GFN1-xTB (tight binding) predicts that ordered Sn0.25Si0.75 (P-4m2, no. 115) (under uniaxial strain of +3% in the [100] direction, other dimensions fixed) has an energy relative to the unstrained cell of 8.012 meV/atom and a uniaxial stress, positive in tension of 3.546 GPa.